We ran GW (G0W0@r²SCAN) on the (110) surface of RbTlS (C2/m) (4.2 Å film) and found that its computed smallest valence-to-conduction band gap at the same k-point is 4.432 eV.
When PbCd3Se4 (I-42m) is calculated with r2SCAN meta-GGA, the compression modulus is 46 GPa.
When platinum substituting for silver (Pt_Ag) in AgCu4Bi (F-43m) (1 in every 4 substituted) is calculated with PET-OMat-S (machine-learned potential), the substitutional energy is -0.20 eV.
When Ni6Cu4AlGa (C2/m) is calculated with WC (remark: doubtful: it includes the strain energy of another functional's geometry), the ΔEf is -0.19 eV/atom.
We ran DFT-LDA on the (0001) face of Ir3Al4 (R-3m) (thickness t = 20.2 Å) (remark: doubtful: it includes the strain energy of another functional's geometry) and found that its surface energy is 1.78 J/m².
When the (110) face of Sc3TiIr4 (P4/mmm) (thickness t = 4.4 Å) is calculated with r²SCAN+SOC (remark: doubtful: it includes the strain energy of another functional's geometry), the surface energy is 1.88 J/m².
When Mg3ZnC4N8 (C2) is calculated with PET-OMat-S (machine-learned potential), the transverse acoustic velocity vT in polycrystalline form is 2.835 km/s and the Debye temperature from elastic constants is 393.6 K.
When antimony substituting for lead (Sb_Pb) (site 2 of 3) in MgPb3Sn2Se6 (P3m1) (with 16.7% antimony) is calculated with MS2, the computed gap between the highest occupied and lowest unoccupied levels is 0.000 eV.
We ran r²SCAN+D4 on the (110) face of CdSiP2 (I-42d) (thickness t = 14.0 Å) and found that its IP is 5.67 eV.
When Mg3Sc2SiO8 (Cm) is calculated with GGA-PBEsol, the ΔEf is -3.08 eV/atom.
We ran r2SCAN meta-GGA on Ge4S2SeTe (R3m) and found that its computed smallest valence-to-conduction band gap at the same k-point is 0.772 eV.
We ran optB88-vdW on Co substituting for Ni in V6PtNi (Pm-3) (1 in 4) and found that its electronic density of states near the Fermi level (within about 0.4 eV) is 1.272 states/eV per atom.
We ran HSE06 hybrid DFT on a neutral Pt-on-Pd antisite in Sc4RhPt2Pd (R-3m) (32-atom cell) and found that its electronic density of states near the Fermi level (within about 0.4 eV) is 0.452 states/eV per atom.
When Zr4TiC5 (I4/mmm) is calculated with EV93, the electronic density of states near the Fermi level (within about 0.2 eV) is 0.143 states/eV per atom.
When beryllium substituting for boron (Be_B) in a sheet of UB2O6 (1 in every 6 substituted) is calculated with r2SCAN meta-GGA (remark: doubtful: the cell isn't fully relaxed), the net spin magnetisation per cell is 1 μ_B and the largest local spin magnetic moment μ_spin is 0.322 μ_B.
We ran GGA-PBEsol on tungsten substituting for titanium (W_Ti) (site 2 of 2) in Ti4SnC2P (P-6m2) (1 in every 16 substituted) and found that its electronic density of states near the Fermi level (within about 0.4 eV) is 0.379 states/eV per atom.
We ran rev-vdW-DF2 on a neutral selenium vacancy (V_Se) (site 2 of 3) in Pt2Se3 (C2/m) (periodic cell with 30 atoms) and found that its electronic density of states near the Fermi level (within about 0.4 eV) is 0.383 states/eV per atom.
When MgSc4PtCu2 (R-3m) is calculated with GGA-PBEsol (remark: without LO-TO splitting), the highest optical phonon frequency at Γ is 298 cm⁻¹.
We ran PBEsol+D3 on InAl3As4 (P3m1) and found that its computed largest energy gap near the Fermi level is 1.046 eV and its computed gap between the highest occupied and lowest unoccupied levels is 1.046 eV.
When S substituting for Se (site 2 of 2) in La4SbSe3 (Pmmm) (1 in 12) is calculated with r2SCAN meta-GGA, the substitutional energy is -0.20 eV.
When the (010) surface of VMoO5 (Cm) (3.7 Å film) is calculated with r2SCAN meta-GGA, the EA is 5.08 eV.
We ran GGA-PBEsol on hafnium substituting for iron (Hf_Fe) in FePt3 (P4/mmm) (1 in every 8 substituted) and found that its substitutional energy is -3.41 eV.
When VRh2Ga (I4/mmm) is calculated with r2SCAN meta-GGA, the average volume per atom is 13.6 Å^3/atom.
We ran rVV10 on GaAlSeS (P3m1) (remark: without LO-TO splitting) and found that its highest optical phonon frequency at Γ is 409 cm⁻¹.